DFT results

- InSi5 in P4/mmm: DFT (PBEsol) resistivity times mean free path, ρλ (along c) 6.221 10⁻¹⁶ Ω m²
- ZrMo3Ge2 in I4mm: r2SCAN meta-GGA resistivity times mean free path, ρλ (along c) 75.00 10⁻¹⁶ Ω m²
- TiGeAs in P4/nmm: r2SCAN meta-GGA resistivity times mean free path, ρλ (along c) 51.45 10⁻¹⁶ Ω m²
- BaCuGaGe2 in I-4m2, on the lattice of BaAgGaGe2: DFT (PBEsol) resistivity times mean free path, ρλ (along c) 35.48 10⁻¹⁶ Ω m²